DFT results

Within r²SCAN, CdNa2S4Si (space group I-4) (remark: without LO-TO splitting) is found to have a highest Γ-point phonon frequency of 513 1/cm.